First-principles data

crystal  space group  system  method  density of states within about 0.2 eV of the Fermi energy [states/eV per atom]  DOS spin polarization near EF [%]  largest atomic spin magnetic moment [μ_B]
In₂Ni₉La  No. 127  (1 0 0) slab, 8.2 Å thick layer  AM05  1.406  -34.51  0.261